DFT results

RbCl(100) (Fm-3m)/CuInS2(110) (I-42d) interface, coincidence cell 2 by r2SCAN+rVV10 with HSE06 band edges -> hole barrier from RbCl into CuInS2 -2.72 eV, electron barrier from CuInS2 into RbCl 2.39 eV
CaO(100) (Fm-3m) on a CdTe(100) (F-43m) substrate by r2SCAN+rVV10 -> work per unit area to separate the interface into two free surfaces 0.596 J/m², closest atomic contact across the interface 2.26 Å, interface dipole barrier -1.81 eV
P63/mmc InGaO3(10-12) on P-3m1 ZrSe2(0001), fit 2 by r2SCAN+rVV10 with HSE06 band edges -> hole barrier from InGaO3 into ZrSe2 -3.07 eV, electron barrier from ZrSe2 into InGaO3 -0.622 eV
I41/amd Sn(101) on Fm-3m Ag(111) by r2SCAN+rVV10 -> work per unit area to separate the interface into two free surfaces 1.54 J/m², closest atomic contact across the interface 2.72 Å, contact potential difference Φ(Sn) − Φ(Ag) -0.267 eV
Zn0.375Cd0.625S0.0625Se0.9375/Al0.6875Ga0.3125As0.5Sb0.5 heterostructure on ZnS0.25Te0.75(110) by HSE06+SOC (remark: this method failed a lab check: barrier for electrons) -> electron barrier from Zn0.375Cd0.625S0.0625Se0.9375 into Al0.6875Ga0.3125As0.5Sb0.5 0.983 eV
1L PdSe2 supported on Os(0001) by r2SCAN+rVV10 with HSE06 band edges (remark: the sheet didn't stay whole; this method failed a lab check: a barrier's change between two contacts, against spectra) -> n-type SBH 1.06 eV, p-type SBH 1.18 eV
Dy(0001) (P6_3/mmc) on a RbErS2(10-14) (R-3m) substrate by r2SCAN+rVV10 -> closest atomic contact across the interface 2.70 Å, interface dipole barrier 1.13 eV
Li(100) (Im-3m) on a Nb3Si(100) (P4_2/n) substrate by r2SCAN+rVV10 -> work per unit area to separate the interface into two free surfaces 1.99 J/m², closest atomic contact across the interface 2.43 Å, contact potential difference Φ(Li) − Φ(Nb3Si) -0.568 eV
KH(100) (Fm-3m)/BaSnO3(110) (Pm-3m) interface, coincidence cell 2 by r2SCAN+rVV10 with HSE06 band edges -> hole barrier from KH into BaSnO3 1.83 eV, electron barrier from BaSnO3 into KH 3.75 eV
MnCoAl (I4mm), (110) face by DFT (r2SCAN) -> workfunction 4.6 eV
1L MoSi2N4 supported on Fe(110) by r2SCAN+rVV10 with HSE06 band edges (remark: this method failed a lab check: a barrier's change between two contacts, against spectra) -> n-type SBH 0.327 eV, p-type SBH 2.05 eV
Ta5N6(10-10) (P6_3/mcm) on a Cu(100) (Fm-3m) substrate, coincidence cell 2 by r2SCAN+rVV10 -> work per unit area to separate the interface into two free surfaces 3.72 J/m², closest atomic contact across the interface 2.10 Å, contact potential difference Φ(Ta5N6) − Φ(Cu) -0.681 eV
F-43m ZnSe(110) on P42/mnm SnO2(100) by r2SCAN+rVV10 -> work per unit area to separate the interface into two free surfaces 0.465 J/m², closest atomic contact across the interface 2.03 Å, interface dipole barrier -0.465 eV
KErS2(10-14) (R-3m) on a WSe2(0001) (P6_3/mmc) substrate by r2SCAN+rVV10 -> work per unit area to separate the interface into two free surfaces 0.325 J/m², closest atomic contact across the interface 3.45 Å, interface dipole barrier -0.153 eV
Ca3VN3(001) (Cmcm)/RbLuO2(10-11) (R-3m) interface by r2SCAN+rVV10 with HSE06 band edges -> hole barrier from Ca3VN3 into RbLuO2 3.22 eV, electron barrier from RbLuO2 into Ca3VN3 -0.0400 eV
Er/CdZnTe2(110) stack by r2SCAN with HSE06 band edges (remark: this method failed a lab check: a barrier's change between two contacts on one III–V crystal; this method failed a lab check: a barrier's change between two nitrides or other such compounds on Si or Ge; 4f levels left out) -> n-type SBH 0.154 eV, p-type SBH 1.32 eV